Computed values

cadmium aluminum gallium sulfide Cd₂Al₃GaS₈ (C2, No. 5)
functional: HSE06
cell volume per atom: 22.9 Å³/atom

cesium silver gold sulfide Cs₂AgAuS₂ (Pmma, No. 51)
functional: HISS+SOC
computed VBM–CBM gap: 1.21 eV

lead cadmium selenide PbCdSe₂ (P6₃mc, No. 186), -4.5% uniaxial strain along [11-20], other dimensions held
functional: GLLB-SC
computed min. direct gap: 2.199 eV

magnesium zinc carbide MgZnC (F4̄3m, No. 216)
functional: r2SCAN
computed VBM–CBM gap: 1.01 eV